Calculated properties

H in an interstitial position next to a Zr dopant on an Al site (H_i–Zr_Al) in alpha-aluminium oxide in R-3c (charge -1, C3 symmetry) was studied in RPBE at r²SCAN's lattice, where its bond length r(H–Al) in the defect centre equals 1.690 Å.